Within HSE06 + SOC, electrons in YAg3S3 in R-3 is found to have a highest power factor over relaxation time (300 K) of 10 ×10¹⁰ W/(m K² s), a highest power factor over relaxation time (600 K) of 22 ×10¹⁰ W/(m K² s) and a highest power factor over relaxation time (900 K) of 31 ×10¹⁰ W/(m K² s). Negative charge carriers (e⁻) in monoclinic Li2P2S6 in C2/m, no. 12 was studied in r²SCAN + SOC, where its highest power factor over relaxation time (300 K) equals 6.2 ×10¹⁰ W/(m K² s), its highest power factor over relaxation time (600 K) equals 18 ×10¹⁰ W/(m K² s) and its highest power factor over relaxation time (900 K) equals 26 ×10¹⁰ W/(m K² s). Within HSE06 + SOC, electrons in In4GeSb2Te in I-42m is found to have a highest power factor over relaxation time (300 K) of 0.52 ×10¹⁰ W/(m K² s), a highest power factor over relaxation time (600 K) of 3.1 ×10¹⁰ W/(m K² s) and a highest power factor over relaxation time (900 K) of 8.9 ×10¹⁰ W/(m K² s). P-type conduction in orthorhombic titanium platinum silicide (TiPtSi) in Pnma, no. 62 was studied in r²SCAN + SOC (remark: The undoped crystal's own electrons and holes change the coefficient by 10 μV/K or more up to 10²¹ per cm³ at 300 K, up to 10²¹ at 600 K and up to 10²¹ at 900 K, and the second set's often at heavier doping and lower temperature too. Those values hang on the overlap, and on giving electrons and holes the same relaxation time. HSE06 gives these bands no gap), where its highest power factor over relaxation time (300 K) equals 10 ×10¹⁰ W/(m K² s), its highest power factor over relaxation time (600 K) equals 11 ×10¹⁰ W/(m K² s) and its highest power factor over relaxation time (900 K) equals 5.7 ×10¹⁰ W/(m K² s). P-type conduction in orthorhombic magnesium selenite in Pnma, no. 62 was studied in r²SCAN + SOC, where its highest power factor over relaxation time (300 K) equals 12 ×10¹⁰ W/(m K² s), its highest power factor over relaxation time (600 K) equals 25 ×10¹⁰ W/(m K² s) and its highest power factor over relaxation time (900 K) equals 33 ×10¹⁰ W/(m K² s). Negative charge carriers (e⁻) in zircon-type tantalum orthoborate was studied in HSE06 + SOC, where its highest power factor over relaxation time (300 K) equals 29 ×10¹⁰ W/(m K² s), its highest power factor over relaxation time (600 K) equals 40 ×10¹⁰ W/(m K² s) and its highest power factor over relaxation time (900 K) equals 43 ×10¹⁰ W/(m K² s). Within HSE06 + SOC, negative charge carriers (e⁻) in hexagonal Ba-Zn-Pb compound BaZnPb in P63/mmc, no. 194 is found to have a highest power factor over relaxation time (300 K) of 12 ×10¹⁰ W/(m K² s), a highest power factor over relaxation time (600 K) of 32 ×10¹⁰ W/(m K² s) and a highest power factor over relaxation time (900 K) of 49 ×10¹⁰ W/(m K² s). Holes in MgHg3Se4 in P-43m was studied in HSE06 + SOC, where its highest power factor over relaxation time (with a coefficient of at least 100 microvolt per K, 600 K) equals 26 ×10¹⁰ W/(m K² s).